Task: estimate the transition-state theory on r²SCAN+rVV10 (no better than guessing on published processes) result for the initial uptake of dicarbonyl(cyclopentadienyl)(ethyl)ruthenium with no inhibitor on disordered RuO2 layer on Ru(0001), with 3.8 OH per nm² (a model of ruthenium's native oxide) versus amorphous SiO2 with 4.1 OH per nm² (precursor at 10 Pa) (remark: this method missed its lab check on sticking probabilities; first steps on ideal surfaces, not a film's selectivity; one patch of a glass that a learned potential made; the slab has a lower form; this approach missed its lab check on selectivity; uptake on SiO2 is rough).
Answer: log₁₀ of the uptake selectivity ratio, oxidized Ru over SiO₂, at 150 °C 5.1